Simulation summary

1. Cd2 In2 Mg1 O8 Si1 [Cm]: rSCAN (remark: doubtful: it includes the strain energy of another functional's geometry) energy of mixing from Cd3In2SiO8 and Mg3In2SiO8 in the Cm structure 3.830 meV/atom